formula  symmetry  system  method  remark  result
reactant complex of the gas-phase ligand exchange Al(CH3CH(CH3)O)(CH3)2 + Zn(C2H5)2 → Al(CH3CH(CH3)O)(C2H5)(CH3) + Zn(C2H5)(CH3)  -  2S+1 = 1  ωB97M-V//ωB97X-D3(BJ)  not checked against measurements  relative enthalpy ΔH at 298 K (isolated reactants taken as zero) -85.8 kJ/mol
intermediate structure of antiparallel bilayer PtSe2 halfway between its AbC-AcB and AbC-BaC states  -  layers pressed together at 2 GPa, registry given from bottom to top, anions as capital letters  rev-vdW-DF2  not checked against measurements; sensitive to the choice of valence shells  enthalpy relative to the AbC AcB stacking configuration 50.60 meV per unit cell; vertical distance between the nearest atomic planes of adjacent layers 2.722 Å
gaseous Sc(OMe)3  -  name: trimethoxoscandium  ωB97M-V//ωB97X-D3(BJ)  not checked against measurements  ionization energy without geometry relaxation 9.48 eV; adiabatic ionization potential 8.90 eV; adiabatic EA 0.19 eV; VDE of the anion 0.40 eV
tetragonal titanium trialuminide (Al3Ti)  I4/mmm  random distribution of aluminum vacancies, 6.2 point defects per 100 sites of the D0₂₂ lattice, corresponding to 8% of the aluminum sites  LDA on PBEsol geometries  -  density of states at the Fermi level 0.63 states/(eV atom)
the gas-phase dissociation SnMe2(NMe2) → SnMe2 + NMe2  -  -  PBE0-D3(BJ)//ωB97X-D3(BJ)  not checked against measurements  bond strength (BDE, 0 K) 1.56 eV
2H-aluminium nitride  -  Ge–N defect pair (Ge(Al)–N(i)), charge -2, atom: Al with 5 N at 1.85 to 2.03 Å, 2.0 Å from the defect  DFT-r2SCAN  -  QTAIM atomic charge of Al in the ground state 2.43 e; defect-induced change in the Bader charge on aluminum 0.02 e
amorphous Si3N4 with surface concentrations [F] = 4.3 nm⁻² and [NH] = 4.3 nm⁻²  -  etch step (*N)2SiF2 + HF(g) + HF(g) → (*N)SiF3 + *NH + HF(g) (HF breaking the Si-N back bond, with a second HF as the proton's relay; once the site has reacted with 1 HF), 1.16 nm² slab cell, reaction at the Si with starting bonds of 1.58 and 1.58 Å to F and 1.72 and 1.74 Å to N, of which the 1.72 Å one is cleaved  r²SCAN+rVV10  not checked against measurements; a better way to the gas may need less; its edge-sharing tetrahedra may be unusually reactive; one patch of a glass that a learned potential made; one site of one small amorphous model; the surface is metastable, as it has a lower form  E_des of the gaseous product 0.79 eV
Ru–ring bond cleavage in adsorbed Ru(cyclo[CH2CHCHCHCHCH]) on Ru(10-15), giving Ru* and cyclo[CH2CHCHCHCHCH]*  -  -  optB88-vdW//rev-vdW-DF2  the same calculation in rev-vdW-DF2 missed its lab check; DFT didn't follow the whole path  activation barrier relative to the adsorbed reactant 1.13 eV
gas-phase dissociative ionization e⁻ + ZnH(OEt) → ZnH⁺ + OEt + 2 e⁻  -  -  r²SCAN-D4//ωB97X-D3(BJ)  not checked against measurements; a structure keeps a stray imaginary mode  thermochemical threshold at 0 K 11.62 eV
dehydrated a-SiO2 (strained, exposed Si sites, 1.4 free OH nm⁻²)  -  surface O atom (bonded to 2 Si, and to Al of the adsorbate; 0.6 Å below the adsorbate-free surface's top heavy atom) beside intact adsorbed AlMe2Cl, adsorption density 0.69 nm⁻²  r²SCAN ΔSCF on r²SCAN+rVV10 geometries  its lab check passed, but had no case like this; one small patch, and a learned potential made the glass; the surface is metastable, as it has a lower form; at best metastable, as a reacted form is lower  O 1s binding energy (referenced to the vacuum level of the adsorbate-free surface, calibrated to one measured line) 537.89 eV; O 1s core-level shift with respect to the substrate line -0.28 eV; ΔBE_initial(O 1s) vs. substrate peak 0.18 eV; O 1s final-state shift vs. the substrate line -0.46 eV
Ti at the Σ5 (310)[001] symmetric tilt grain boundary in fcc Ir  -  substituting for Ir, 4.28 solute atoms per nm²  DFT-r2SCAN  -  smallest distance between an titanium atom and any iridium atom 2.59 Å; Bader charge on the titanium solute 1.63 e; GB expansion along the plane normal, referenced to the clean GB -0.01 Å
zinc-blende gallium monoarsenide  F-43m  substitutional Mg impurity at the Ga site (Mg(Ga)), ground-state configuration in each charge state  DFT-HSE06  -  triply degenerate eigenvalue of the elastic dipole tensor (q = -1, EF = Ev, > 0 for dilatation of the crystal) 3.1 eV
Ti(CH3NCH2)* ⟶ Ti* + CH3NCH2* dissociation on the mixed N/Ti-terminated (100) facet of TiN  -  -  harmonic transition-state theory on RPBE//rev-vdW-DF2  -  log10 of the rate constant of the forward reaction in s⁻¹ at 200 °C -8.1; log10 of the rate constant of the forward reaction in s⁻¹ at 300 °C -4.5; log10 of the rate constant of the forward reaction in s⁻¹ at 400 °C -1.9; lg(k_rev/s⁻¹) at 300 °C, site-normalised, unit coverages 9.0
loss of one H atom from adsorbed Rh(CH2CHCH2)3 to the Al/Rh-terminated RhAl(110) surface, leaving Rh(CH2CHCH2)2(CH2CHCH)* and H*  -  -  optB88-vdW//rev-vdW-DF2  this method puts whole depositions too far uphill  reaction energy at infinite separation of the adsorbed species -1.44 eV
V_O + 2 H near the a-Al2O3/a-InGaZnO4 interface  -  within non-crystalline InGaZnO4, 1.5 Å from interface no. 1  DFT-HSE06  one site in one model; the passivant doesn't stay bonded at the defect; this method missed its lab check  Fermi-contact term A_iso for Ga-69, atom of highest spin density, q = +3 1568.4 MHz
amorphous InZnO_x (In/Zn = 2/1)  -  O atom (bonded to 3 In and 1 Zn; 3.77 Å from the defect) at interstitial H (charge +1; as a hydroxyl; nearest metals Zn at 2.7 Å, In at 2.7 Å, In at 2.9 Å, Zn at 3.0 Å and In at 3.2 Å)  LAK on r²SCAN geometries  such values missed their lab check; a learned potential made the glass  C_Q(¹⁷O) 2.53 MHz
diamond cubic elemental silicon  Fd-3m  Zn interstitial (Zn(i)), charge +1, spin 1/2, about Td symmetry, nucleus: Si with 4 Si at 2.35 to 2.36 Å, 4.83 Å from the atom with the most spin, mean of 4 alike  PBEsol on HSE06 geometries  probably depends on the cell's size; the isotropic part lacks core polarization  Si-29 contact hyperfine constant -58.3 MHz; anisotropic ²⁹Si hyperfine constant b (A∥ = a + 2b) -4.24 MHz
GeO⁻ + I dissociation channel of electron attachment to an isolated GeOI molecule  -  -  r²SCAN-D4//ωB97X-D3(BJ)  not checked against measurements  thermochemical threshold at 0 K 0.26 eV
the reaction CH2CHCCH* → CH2CHCC* + H* on Mo/N-terminated β-Mo2N(001)  -  -  RPBE//rev-vdW-DF2  not checked against measurements; the program warned about an electronic state  reaction energy at infinite separation of the adsorbed species -0.01 eV
O_i point defect near the interface of a-HfO2 on a-InGaZnO4  -  0.5 Å into the amorphous HfO2 from interface 1, bonded to 1 Hf + 1 O + 1 Zn at charge 0, bonded to 1 Hf + 1 In + 1 Zn at charge -2  DFT-r2SCAN  one site in one model; includes a wider rearrangement of the stack; not converged with the cell's size; its depth differs with its charge; the same calculation in HSE06 missed its lab check  effective correlation energy U_eff at charge state -1 -0.78 eV
N2 interstitial in amorphous In-Ga oxide with a cation ratio of In:Ga = 1:5  -  relative to N2 gas with EF at the conduction band minimum, for a void-adjacent site whose q = 0 configuration is molecular N2 with neither N metal-bound  HISS  a learned potential made the glass; not checked against measurements; without dispersion; one site in one model  energy required to form the defect in charge state 0 0.76 eV
surface reaction SiCl2* → SiCl* + Cl* on the Si-terminated PtSi(011) surface (axes b < a < c)  -  -  harmonic transition-state theory on rev-vdW-DF2  this method missed its lab check on barriers  log10 of the rate constant of the forward reaction in s⁻¹ at 200 °C 9.0; log10 of the rate constant of the forward reaction in s⁻¹ at 300 °C 9.7; log10 of the rate constant of the forward reaction in s⁻¹ at 400 °C 10.1; lg(k_rev/s⁻¹) at 300 °C, site-normalised, unit coverages 5.4; log10 of the reactive sticking coefficient at 300 °C 0.0
hydroxylated (-111) surface of monoclinic ZrO2, with 4.5 bridging OH groups per nm²  -  reaction [C4H10O3P]H* + HfCl4 → [C4H10O3P]HfCl3* + HCl at a full inhibitor layer of butylphosphonic acid (bound by BuPO3H2 + OH* → PC4H10O3* + H2O; 4.5 per nm²), 1.33 nm² of surface per supercell  ωB97M-V//r²SCAN+rVV10  not checked against measurements; an unconfirmed saddle; the reference layer relaxed to a lower form  transition-state energy relative to the separated reactants 0.06 eV; activation energy Ea referenced to the adsorbed state 1.65 eV
monoclinic HfO2  P21/c  W on Hf's site, net spin 1 μB at charge +1 and 2 μB at charge 0  DFT-r2SCAN  the host also self-traps holes; such energies were too low in their lab check  vertical emission energy for radiative hole capture at charge state 0 1.90 eV; vertical photoionization energy for hole emission from charge state +1 3.70 eV